Within DFT (r2SCAN), La3Zn8In3 in Immm is found to have an energy of formation of -0.42 eV/atom. Within r2SCAN+U, chromium potassium sulfate (KCr(SO4)2) in P-3 is found to have an electron mass (in the ab plane) of 37 m_e. Within DFT (r2SCAN), Co2Ca2Si2C in C2/m is found to have an electrons per atom (filled shells, Co 3d) of 7.9, a band centre from the Fermi level (filled shells, Co 3d) of -2.49 eV, an electrons per atom (filled shells, Si 3p) of 3.3, a band centre from the Fermi level (filled shells, Si 3p) of -3.07 eV, an electrons per atom (filled shells, C 2p) of 3.4 and a band centre from the Fermi level (filled shells, C 2p) of -3.92 eV. CaC6 in P6_3/mmc was studied in DFT (r2SCAN), where its absorption of a small sphere in water (400 to 700 nm) equals 65 μm²/μm³ and its absorption of a small sphere in water (700 to 1350 nm) equals 8.8 μm²/μm³.